Simulation summary

bare cubic TaN(100), distorted, surface Ta atom (bonded to 5 N, and to C of the adsorbate; 0.4 Å below the adsorbate-free surface's top heavy atom; one of 2 alike) beside intact adsorbed W(CO)6, coverage 0.65 per nm² by r2SCAN+rVV10 (remark: the thin slab distorts; the surface is metastable, as it has a lower form; a lower magnetic state wasn't used) -> d$_{min}$(Ta–N) 2.22 Å, maximum Ta–N bond length 2.45 Å, tantalum–carbon bond distance to the adsorbate 2.05 Å